Computed values

With optB88-vdW, we obtain for ordered Sr$_{0.5}$Ca$_{0.5}$S$_2$ (No. 13) a ΔH$_f$ of -1.6 eV per atom. With r2SCAN, we obtain for TaAu$_5$ (No. 123) (remark: doubtful) a ρ(300 K) of 13 μΩ cm.